First-principles data

We ran r2SCAN+rVV10 on the reaction AsH3(g) + Cl* → AsH2* + HCl(g) (exchange with a surface group; the molecule's H atom bonds to the surface group's Cl atom, and the rest of the molecule stays on the surface) at a surface Ga atom on otherwise uncovered (110) surface of GaAs (H adsorbed on a neighbouring As atom, 1.35 nm² slab cell) and found that its net Bader charge of the reacting Ga atom at the saddle point is 0.80 e, its net Bader charge of the reacting Cl atom at the saddle point is -0.45 e, its net Bader charge of the reacting As atom at the saddle point is 0.23 e and its net Bader charge of the reacting H atom at the saddle point is 0.31 e.